{"compound": "α-cristobalite SiO₂(101) with 4.9 single Si-OH groups per nm²", "system": "reaction O-H* + SiMe3(NHSiMe3) → O-SiMe3* + SiMe3(NH2) (first ligand exchange), lateral cell area of 1.63 nm²", "method": "r2SCAN+rVV10", "remark": "this method missed its lab check on barriers", "activation barrier (from the adsorbed state) [eV]": 0.80, "transition-state energy (relative to the separated reactants) [eV]": -0.13, "reverse barrier (from the adsorbed products) [eV]": 1.17, "overall barrier (largest rise from any state to a later one, desorption included) [eV]": 0.80}
{"compound": "Si(100)-2×1 with the dangling bond of every dimer atom saturated by one F", "system": "etch step (*Si)2(*SiF)SiF + HF(g) → (*Si)(*SiF)SiF2 + *SiH (HF breaking the Si-Si back bond; biaxially strained by +2%), 1.23 nm² slab model", "method": "RPBE//r2SCAN+rVV10", "remark": "r2SCAN+rVV10 missed its lab check on barriers", "activation barrier (from the adsorbed state) [eV]": 1.50, "transition-state energy (relative to the separated reactants) [eV]": 1.46, "reverse barrier [eV]": 1.80}